Q: What does DFT (PBEsol) give for BaYCuS2Te (Cmcm) (on the lattice of BaLaCuS2Te)?
A: The conduction-band effective mass is 0.66 mₑ.

Q: What does r2SCAN meta-GGA give for Cd$_{5}$Zn$_{2}$Se$_{7}$ (R3m)?
A: The conduction-band effective mass is 0.10 mₑ.

Q: What does r2SCAN meta-GGA give for K$_{2}$Li$_{2}$HfS$_{4}$ (C2/m) (cell parameters taken from K$_{2}$Li$_{2}$HfSe$_{4}$) (remark: doubtful)?
A: The conduction-band effective mass is 0.64 mₑ.

Task: estimate the r²SCAN+D3(BJ) result for C$_{4}$H$_{5}$BrClN$_{3}$ (P$\bar{1}$) ((001) plane strained biaxially by +4.5%, remaining dimensions unchanged) (remark: doubtful).
Answer: conduction-band effective mass 3.80 mₑ

Task: estimate the HSE06 hybrid DFT result for Li$_{6}$TaBiO$_{8}$ (Fmm2) (under uniaxial strain of -2% in the [010] direction).
Answer: conduction-band effective mass 1.08 mₑ

Task: estimate the r²SCAN+D3(BJ)-ATM+SOC result for Cs3K3H4F2 (C2) (remark: doubtful).
Answer: conduction-band effective mass 0.82 mₑ

Task: estimate the TASK result for C4H3Cl2NS (P21/c) (at 6 GPa).
Answer: conduction-band effective mass 1.35 mₑ

Task: estimate the GLLB-SC result for BeCd$_{3}$TeSe$_{3}$ (R3m).
Answer: conduction-band effective mass 0.14 mₑ

Task: estimate the DFT (PBEsol) result for BaSrHf2O6 (R3m).
Answer: conduction-band effective mass 0.47 mₑ

Q: What does DFT (PBEsol) give for GaAl$_{4}$P$_{2}$As$_{3}$ (R3m) (under +5.4% shear between [11$\bar{2}$0] and [0001])?
A: The conduction-band effective mass is 0.34 mₑ.

Q: What does r²SCAN+D3(BJ) give for Ge$_{2}$H$_{6}$O$_{2}$S (Cmcm) (under uniaxial strain of -2.25% in the [010] direction)?
A: The conduction-band effective mass is 0.77 mₑ.

Q: What does r2SCAN meta-GGA give for Na$_{2}$LiCoH$_{6}$ (Fm$\bar{3}$m)?
A: The conduction-band effective mass is 0.89 mₑ.